Simulation summary

According to DFT (r2SCAN), Pb3Se2Te in P-3m1, #164 ((0001) plane strained biaxially by -1.5%) has an energy relative to the unstrained cell of 3.276 meV/atom and a mean in-plane stress, positive in tension of -1.117 GPa.